Computed values

## 4H-CSi (P6_3mc, #186), Be_{Si}-F_{C} associate, 4H polytype, charge 0, spin 1/2, on the hexagonal site of Si and the quasi-cubic site of C, about C1 symmetry, nucleus: Si with 4 C at 1.88 to 1.89 Å, 2.91 Å from the atom with the most spin
DD-PBE0 on HSE06 geometries results
remark: this charge is never the stable one; the isotropic part lacks core polarization
isotropic hyperfine interaction with the ²⁹Si nucleus: -34.1 MHz
b(²⁹Si) (A∥ = a + 2b): -1.96 MHz

## diamond cubic Si (Fd-3m), In on Si's site next to interstitial Cr, charge 0, spin 5/2, about C3v symmetry, nucleus: Si with 3 Si at 2.33 to 2.37 Å, 1 In at 2.60 Å and 1 Cr at 2.81 Å, 2.81 Å from the atom with the most spin, mean of 3 alike
PBEsol on HSE06 geometries results
remark: the isotropic part lacks core polarization
isotropic hyperfine interaction with the ²⁹Si nucleus: 0.46 MHz
b(²⁹Si) (A∥ = a + 2b): -1.72 MHz

## beta-N4Si3 (P6_3/m, #176), Ir_{i} center, charge -2, spin 1/2, about C3h symmetry, nucleus: Si with 4 N at 1.73 to 1.75 Å, 3.09 Å from the atom with the most spin, mean of 6 alike
PBEsol on HSE06 geometries results
remark: this charge is never the stable one; the isotropic part lacks core polarization
isotropic hyperfine interaction with the ²⁹Si nucleus: 1.69 MHz
b(²⁹Si) (A∥ = a + 2b): -0.40 MHz

## zinc-blende GeSi, Cd_{Si} center, an ordered alloy, charge 0, spin 1, about C3v symmetry, nucleus: Si with 4 Ge at 2.40 Å, 5.96 Å from the atom with the most spin, mean of 6 alike
DD-PBE0 on HSE06 geometries results
remark: the ground state is unsure; probably depends on the cell's size; the isotropic part lacks core polarization
isotropic hyperfine interaction with the ²⁹Si nucleus: -2.53 MHz
b(²⁹Si) (A∥ = a + 2b): -1.25 MHz

## alpha-quartz O2Si (P3_221, #154), Cd_{Si} center, charge +1, spin 3/2, about C1 symmetry, nucleus: Si with 4 O at 1.59 to 1.67 Å, 4.01 Å from the atom with the most spin
DD-PBE0 on HSE06 geometries results
remark: a lower, rearranged state exists; the isotropic part lacks core polarization
isotropic hyperfine interaction with the ²⁹Si nucleus: 13.0 MHz
b(²⁹Si) (A∥ = a + 2b): -0.33 MHz

## HfO4Si (I4_1/amd, #141), La_{Hf}-P_{Si} associate, charge +1, spin 1/2, about C2v symmetry, nucleus: Si with 4 O at 1.61 to 1.62 Å, 1.62 Å from the atom with the most spin
r2SCAN on HSE06 geometries results
remark: not a gapped ground state in this method; the isotropic part lacks core polarization
isotropic hyperfine interaction with the ²⁹Si nucleus: 11.2 MHz
b(²⁹Si) (A∥ = a + 2b): -0.03 MHz